monoclinic Ca4 N6 Sb1 Ta1 (C2) by GW (G₀W₀@HSE06) => computed band-gap energy 2.85 eV
monoclinic Br1 F1 Sn1 (C2/m) by rVV10 => computed band-gap energy 2.10 eV
tetragonal C1 Sb2 Sc2 Y2 (I4/mmm) by SCAN => computed band-gap energy 0.00 eV
tetragonal rhenium nitride tetrachloride (I4), at 2 GPa by HISS => computed band-gap energy 2.19 eV
rhombohedral Ag3 Nb1 S3 Se1 (R3m) by HSE06 => computed band-gap energy 2.50 eV
trigonal Cu2 La1 O4 Sc1 (P3̄m1), at the lattice parameters of YScCu₂O₄ by WC => computed band-gap energy 2.17 eV
trigonal ordered Mg₀.₂₅Zn₀.₇₅S₀.₅Se₀.₅ (P3m1), at the lattice parameters of CdZn₃S₂Se₂ by HSE06 => computed band-gap energy 2.64 eV
face-centered cubic metallic silver, uniaxial strain ∥ [110]: -1% by HSE12s => computed band-gap energy 0.00 eV; vs observed: unstrained Ag (Fm-3m): band gap 0 eV (a metal, no gap)